Calculated properties

Task: estimate the result of a mean-field microkinetic model on r2SCAN+rVV10//rev-vdW-DF2 (worse than guessing on published processes) for thermal atomic layer deposition of Ru on Ru(0001) from RuH2(PF3)4 and (CH3)2NNH2, with RuH2(PF3)4 dosed first (doses: 10 Pa for 2 s then 100 Pa for 10 s, with 5 s purges) (remark: this model missed its lab check; no growth of Ru, with solid RuP favoured; that may be false, as this functional puts deposition too far uphill; the precursor alone deposits more if its residues can form a compound; a gap in growth may be false, as a full layer can jam in the model).
Answer: net Ru growth per cycle (400 °C) 0.00 atoms/nm²